At the level of a learned potential, Se81Si11Sb8 glass (remark: the network and its density may be an artifact of the potential) shows a mean coordination of 2.310. At the level of a learned potential, S66.6Sb16Si10Te7.4 glass (remark: the network and its density may be an artifact of the potential) shows a mean coordination of 2.373.